formula & symmetry & case & theory & result \\
\hline
VS$_2$ & R$\bar{3}$m & +1.6% equibiaxial strain in (0001) & LDA & density of states within about 0.2 eV of the Fermi level 0.804 states/eV per atom; mean Fermi velocity 2.727 10⁵ m/s; largest spin moment on one atom 0.000 μB \\
WNi$_3$ & P6$_3$/mmc & - & MS2 & density of states within about 0.2 eV of the Fermi level 0.961 states/eV per atom \\
Ga$_3$Al$_2$N$_4$As & Cm & - & r²SCAN & density of states within about 0.2 eV of the Fermi level 0.026 states/eV per atom \\
Ti$_3$VC$_2$Ga$_2$ & P3m1 & - & r²SCAN & density of states within about 0.2 eV of the Fermi level 0.420 states/eV per atom \\
ScZrSi$_2$Sb$_2$ & P4mm & - & r²SCAN & density of states within about 0.2 eV of the Fermi level 0.414 states/eV per atom \\
PtNi$_2$Cu$_3$ & P$\bar{6}$m2 & - & rSCAN & density of states within about 0.2 eV of the Fermi level 0.689 states/eV per atom \\
Ge$_5$C$_3$ & R3m & - & HISS & density of states within about 0.2 eV of the Fermi level 0.108 states/eV per atom \\
MgYPt$_2$Si$_2$ & P$\bar{3}$m1 & - & LDA & density of states within about 0.2 eV of the Fermi level 0.411 states/eV per atom \\